r2SCAN run on hexagonal Nb2Be3B (space group P-6m2) finished: net magnetization = 0.00 μ_B/atom
the Bethe-Salpeter equation (on r2SCAN's bands) run on Na2(BF4)(BH4) (space group P-42m), gap: G0W0 finished: E_b^BSE (lowest singlet exciton) = 1.639 eV, E(first bright exciton) − E(S_1) = 0.000 meV, splitting between the lowest singlet and the first non-dark singlet = 0.000 meV, total oscillator strength density of the lowest-lying bright exciton = 4.62 per nm³, first bright exciton's oscillator strength in its most strongly absorbed polarisation = 6.9 per nm³, exciton singlet–triplet splitting = 532.9 meV
PBEsol run on rhombohedral As3P (space group R3m) finished: net magnetization = 0.00 μ_B/atom
r2SCAN+rVV10 run on orthorhombic Cu2ZnGeTe4 (space group Pmm2) finished: cell volume per atom = 26.9 Å³/atom
r2SCAN+rVV10 run on Li2PdS2 (space group Immm) finished: net magnetization = 0.00 μ_B/atom
r2SCAN run on orthorhombic Nb7B6C3 (space group Cmmm) finished: ΔE_f = -0.77 eV/atom
a calculation of masses (PBEsol's bands fitted to HSE06's, without spin-orbit coupling) run on trigonal YGeSbO6 (space group P312), carriers: electrons finished: HSE06 electron effective mass along the lightest direction = 0.39 m_0, HSE06 electron effective mass along the heaviest direction = 0.49 m_0, n-type DOS effective mass m_d* at the HSE06 level = 0.41 m_0, assured electron density-of-states effective mass (HSE06) = 0.41 m_0, n-type Fermi surface complexity factor N_v*K* from HSE06 = 1.0, assured Fermi surface complexity factor for electrons from HSE06 = 1.0
r2SCAN run on tetragonal LaPdSiH (space group P4/nmm) finished: ΔE_f = -0.86 eV/atom
r2SCAN+rVV10 run on Cs3As5O9 (space group P31m) finished: ΔE_f = -1.57 eV/atom
PET-MAD, anharmonic (SCPH), on a structure that the potential relaxed and DFT didn't run on rhombohedral CuScS2 (space group R-3m), temperature: 300 finished: MLIP-based SCPH lowest static phonon frequency of the superlattice at 300 K = -10 cm⁻¹, static ω of the softest cell-doubling phonon (T = 300 K, SCPH, ML potential) = -10 cm⁻¹, static SCPH frequency of the lowest zone-center optical mode (when polar) at 300 K using an MLIP = 72 cm⁻¹, degree of anharmonicity at 300 K with zero-point vibrations included (SCPH, ML potential) = 0.30, MLIP-based SCPH anharmonicity σ at T = 300 K excluding zero-point fluctuations = 0.30
HSE06 run on tetragonal NaAlSn2P4 (space group I-4) finished: computed E_g^dir = 1.46 eV
GW (G₀W₀@r2SCAN) run on cubic Na3OCl (space group Pm-3m), start: r²SCAN finished: computed bandgap energy = 4.86 eV
r2SCAN run on cubic CaMgRhH6 (space group F-43m) finished: cell volume per atom = 9.1 Å³/atom
r2SCAN run on cubic Th4Si3 (space group I-43d) finished: net magnetization = 0.00 μ_B/atom
PBEsol, for the best-conducting or the mean polarisation run on hexagonal Sr3PdGa5 (space group P-62m), wavelength: 633, thickness: 10 finished: lowest plasmon excitation energy (polarization-averaged or polarized along the best-conducting direction) = 11.67 eV
r2SCAN run on Na4Tl15Te20 (space group I4) finished: mass density = 7.16 g cm⁻³, formation energy with respect to competing phases = 61 meV/atom, cohesive energy = 2.42 eV/atom, Fermi-level density of states = 0.28 per eV per atom